First-principles data

| Formula | Case | Functional | Remark | Result |
|---|---|---|---|---|
| amorphous Si3N4 with 4.3 F and 4.3 NH per nm² | reaction N-H* + Ru(PhEt)(Et-chd) → N-Ru(Et-chd)(PhEt·H)* (Ru(PhEt)(Et-chd) = (1-ethyl-1,4-cyclohexadiene)(ethylbenzene)ruthenium), 1.16 nm² cell | HSE06-D3(BJ)//r2SCAN+rVV10 | r2SCAN+rVV10 missed its lab check on barriers; a higher saddle may lie on the way; a lower path may exist; its edge-sharing tetrahedra may be unusually reactive; one patch of a glass that a learned potential made; the slab has a lower form | transition-state energy relative to the separated reactants 1.43 eV |
| amorphous HfO2 (6.7 OH/nm²) after the reaction O-H* + Ru(PhEt)(Et-chd) → O-Ru(PhEt)(Et-chd·H)* | H2 adsorbed, simulation cell cross-section 1.19 nm² | transition-state theory on r2SCAN+rVV10 | not checked against measurements; one patch of a glass that a learned potential made; the precursor's own reaction is doubtful | Arrhenius activation energy of molecular desorption at 250 °C 0.05 eV; log10 of the frequency factor for molecular desorption in s⁻¹ at 250 °C 13.3; log10 of the rate coefficient for molecular desorption in s⁻¹ at 150 °C 12.7; log10 of the rate coefficient for molecular desorption in s⁻¹ at 250 °C 12.9; log10 of the rate coefficient for molecular desorption in s⁻¹ at 350 °C 12.9; log10 of the rate coefficient for molecular desorption in s⁻¹ at 450 °C 13.0 |
| clean TiN(100) | reaction Ru(tmm)(CO)3 → Ru(tmm)(CO)2* + CO* (Ru(tmm)(CO)3 = tricarbonyl(trimethylenemethane)ruthenium) at a full inhibitor layer of butylsilane (bound by SiH3(nBu) → SiC4H11* + ½ H2; 5.6 per nm²), less one molecule per cell,, A = 1.78 nm², P = 10 Pa | transition-state theory on rev-vdW-DF2//r2SCAN+rVV10 | not checked against measurements; an unconfirmed saddle; with estimated vibrations | activation energy of the reaction from the adsorbed state, from the local Arrhenius slope at 250 °C 1.88 eV; log10 of the rate constant from the adsorbed state in s⁻¹ at 250 °C -6.8; log10(k_rev/s⁻¹) at 250 °C 9.5; log10 of the forward turnover frequency in s⁻¹ at 250 °C, neglecting the reverse reaction -16.7 |
| clean (0001) facet of Ru | reaction CCTBA → C12H9Co2O6* + H* (by C-H scission; CCTBA = dicobalt hexacarbonyl tert-butylacetylene) at a full inhibitor layer of butanethiol (bound by BuSH → C4H9S* + ½ H2; 5.7 per nm²), simulation cell cross-section 1.57 nm² | optB88-vdW//r2SCAN+rVV10 | not checked against measurements; a surface atom is drawn up, over an unknown barrier; from a constrained structure, not a true saddle | transition-state energy relative to the separated reactants 5.46 eV; ΔE‡ (from the adsorbed state) 6.38 eV; transition-state energy difference between the inhibited and uninhibited surfaces (inhibited − uninhibited, each at its best site) 11.04 eV |
| methylated amorphous SiO2 (a model of SiOCH), with 2.8 Si-CH3 and 1.4 OH per nm² | reaction O-H* + Ru(EtCp)(dmpd) → O-Ru(EtCp)* + Hdmpd (Ru(EtCp)(dmpd) = (2,4-dimethylpentadienyl)(ethylcyclopentadienyl)ruthenium) at a full inhibitor layer of butylphosphonic acid (bound by BuPO3H2 + OH* → PC4H10O3* + H2O; 0.7 per nm²), 1.45 nm² cell, gas at 10 Pa | transition-state theory on ωB97M-V//r2SCAN+rVV10 | not checked against measurements; from a constrained structure, not a true saddle; one patch of a glass that a learned potential made; the slab may have a lower form; the top may be a constrained point on the way into the layer; with estimated vibrations | base-10 logarithm of the per-site net rate in s⁻¹ at 150 °C, assuming no competing reactions -16.5; base-10 logarithm of the per-site net rate in s⁻¹ at 250 °C, assuming no competing reactions -13.6; base-10 logarithm of the per-site net rate in s⁻¹ at 350 °C, assuming no competing reactions -11.6 |
| clean (110) facet of W | reaction C4H11O3Si* + H2 → Si(nBu)(OH)3 + H* at a full inhibitor layer of butyltrihydroxysilane (bound by Si(nBu)(OH)3 → SiC4H11O3* + ½ H2; 5.4 per nm²), A = 1.48 nm², P = 10 Pa | transition-state theory on r2SCAN+rVV10 | this method missed its lab check on layers' densities and losses; a higher saddle may lie on the way; may be too slow, as its settled product isn't used | base-10 logarithm of the per-site net rate in s⁻¹ at 150 °C, assuming no competing reactions -19.2; base-10 logarithm of the per-site net rate in s⁻¹ at 250 °C, assuming no competing reactions -13.1; base-10 logarithm of the per-site net rate in s⁻¹ at 350 °C, assuming no competing reactions -9.2; base-10 logarithm of the per-site net rate in s⁻¹ at 450 °C, assuming no competing reactions -7.2 |
| clean (111) facet of Cu | reaction Ru(EtCp)2 → Ru(EtCp)* + EtCp* (Ru(EtCp)2 = bis(ethylcyclopentadienyl)ruthenium) at a full inhibitor layer of 1-hexene (bound by BuCHCH2 → C6H11* + ½ H2; 2.7 per nm²), less one molecule per cell,, simulation cell cross-section 1.48 nm² | rev-vdW-DF2//r2SCAN+rVV10 | not checked against measurements; the inhibitors move aside, over an unknown barrier | energy of the adsorbed products relative to the separated reactants 0.94 eV |
| clean (0001) facet of Co | reaction Co(CO)3(NO) → O* + C3CoNO3*, A = 0.84 nm², P = 10 Pa | transition-state theory on optB88-vdW//r2SCAN+rVV10 | r2SCAN+rVV10 missed its lab check on sticking probabilities; with estimated vibrations | base-10 logarithm of the per-site net rate in s⁻¹ at 150 °C, assuming no competing reactions 4.3; base-10 logarithm of the per-site net rate in s⁻¹ at 250 °C, assuming no competing reactions 4.2; base-10 logarithm of the per-site net rate in s⁻¹ at 350 °C, assuming no competing reactions 4.2; base-10 logarithm of the per-site net rate in s⁻¹ at 450 °C, assuming no competing reactions 4.2 |